First-principles data

PBEsol on r2SCAN+rVV10 geometries run on Ba-doped SrTiO₃ perovskite (4 Ba replacing Sr per 8 f.u.), one quasi-random cell, (110) film at 0% biaxial strain, space group Cc, pseudocubic axes a ≤ b (remark: this method missed its lab check; for one orientation of the dopants) finished: high-frequency dielectric constant along a = 6.09, high-frequency dielectric constant along b = 6.09, ε_∞ along c = 6.09
PBEsol on r2SCAN+rVV10 geometries run on (001)-oriented rock-salt MgO/ZnO superlattice, alternating layers 1 and 1 cation planes thick, unstressed, P4/mmm structure, pseudocubic setting with a ≤ b (remark: this method missed its lab check) finished: high-frequency dielectric constant along a = 4.24, high-frequency dielectric constant along b = 4.24, ε_∞ along c = 4.25
PBEsol on r2SCAN+rVV10 geometries run on perovskite cell of 8 CaTiO₃ units with co-substitution of 4 Ca by Bi and 4 Ti by Sc, stress-free SQS, single configuration, sp. gr. Cc, pseudocubic c ≥ b ≥ a (remark: this method missed its lab check) finished: high-frequency dielectric constant along a = 5.87, high-frequency dielectric constant along b = 5.87, ε_∞ along c = 5.87
DFT-PBEsol run on Ca-site co-substituted CaTiO₃ perovskite (1 Bi + 1 Li, 8-f.u. cell), lowest-energy configuration found, zero stress, space group Pm, pseudocubic axes with a ≤ b ≤ c (remark: the same calculation in PBEsol on the r2SCAN+rVV10 structure missed its lab check) finished: high-frequency dielectric constant along a = 6.38, high-frequency dielectric constant along b = 6.32, ε_∞ along c = 6.09
DFT (LDA) run on rutile TiO2 with 1 Zn for Ti and 2 interstitial H in 16 formula units, lowest arrangement found, stress-free, space group P-1, the ideal rutile cell's axes a ≤ b (remark: the same calculation in PBEsol on the r2SCAN+rVV10 structure missed its lab check; the rutile cell can't hold a distortion that may lower it) finished: high-frequency dielectric constant along a = 6.87, high-frequency dielectric constant along b = 6.97, ε_∞ along c = 8.13
DFT (LDA) run on RP-phase Sr₄Ti₃O₁₀ with 1 Pb_Sr per 2 f.u., unstressed, P1 symmetry, parent RP cell axes ordered a ≤ b (remark: the same calculation in PBEsol on the r2SCAN+rVV10 structure missed its lab check) finished: high-frequency dielectric constant along a = 6.13, high-frequency dielectric constant along b = 6.09, ε_∞ along c = 5.88
PBEsol on r2SCAN+rVV10 geometries run on perovskite cell of 8 BaZrO₃ units with co-substitution of 1 Zr by Zn and 2 Ba by La, lowest-energy configuration found, zero stress, space group P1, pseudocubic axes with a ≤ b ≤ c (remark: this method missed its lab check) finished: high-frequency dielectric constant along a = 4.96, high-frequency dielectric constant along b = 5.02, ε_∞ along c = 5.00
DFT (LDA) run on Zr-doped PbTiO₃ perovskite (4 Zr replacing Ti per 8 f.u.), stress-free SQS, single configuration, sp. gr. Cc, pseudocubic c ≥ b ≥ a (remark: the same calculation in PBEsol on the r2SCAN+rVV10 structure missed its lab check) finished: high-frequency dielectric constant along a = 6.92, high-frequency dielectric constant along b = 6.83, ε_∞ along c = 6.83
DFT (LDA) run on perovskite-phase BaZrO₃ with 2 nitrogen substituted for oxygen and 1 oxygen vacancy for every 8 formula units, lowest-energy configuration found, zero stress, space group P1, pseudocubic axes with a ≤ b ≤ c (remark: the same calculation in PBEsol on the r2SCAN+rVV10 structure missed its lab check) finished: high-frequency dielectric constant along a = 5.07, high-frequency dielectric constant along b = 5.30, ε_∞ along c = 5.23
PBEsol on r2SCAN+rVV10 geometries run on Sr-site co-substituted SrHfO₃ perovskite (1 La + 1 Li, 8-f.u. cell), lowest-energy configuration found, zero stress, space group Pm, pseudocubic axes with a ≤ b ≤ c (remark: this method missed its lab check) finished: high-frequency dielectric constant along a = 4.48, high-frequency dielectric constant along b = 4.45, ε_∞ along c = 4.45
DFT-PBEsol run on Ca-site co-substituted CaTiO₃ perovskite (1 Bi + 1 Na, 8-f.u. cell), lowest-energy configuration found, zero stress, space group Pm, pseudocubic axes with a ≤ b ≤ c (remark: the same calculation in PBEsol on the r2SCAN+rVV10 structure missed its lab check) finished: high-frequency dielectric constant along a = 6.50, high-frequency dielectric constant along b = 6.42, ε_∞ along c = 6.33
PBEsol on r2SCAN+rVV10 geometries run on perovskite-type KNbO₃, (110)-oriented film under 0% biaxial strain, space group R3m, pseudocubic setting with a ≤ b (remark: this method missed its lab check; one mode may be slightly unstable) finished: high-frequency dielectric constant along a = 5.46, high-frequency dielectric constant along b = 5.46, ε_∞ along c = 5.47